{"compound": "CuAgZn", "space_group": "C2/m, monoclinic", "method": "DFT (r2SCAN)", "field gradient Vzz (Cu) [×10²¹ V/m²]": 0.77, "field gradient's asymmetry (Cu)": 0.50, "quadrupole coupling size (Cu) [MHz]": 4.11, "highest NQR line (Cu) [MHz]": 2.14, "field gradient Vzz (Ag) [×10²¹ V/m²]": -1.28, "field gradient's asymmetry (Ag)": 0.41}
{"compound": "Ta6NbRu2", "space_group": "C2/m, monoclinic", "method": "DFT (r2SCAN)", "resistivity times mean free path along worst axis [×10⁻¹⁶ Ω m²]": 13.6}